Compound	Symmetry	Functional	Single-axis rms displacement u_rms (Cs, 0 K) [Å]	Single-axis rms displacement u_rms (Y, 0 K) [Å]	Single-axis rms displacement u_rms (Cd, 0 K) [Å]	Single-axis rms displacement u_rms (Se, 0 K) [Å]
CsYCdSe3	No. 63	r²SCAN+rVV10	0.051	0.042	0.044	0.045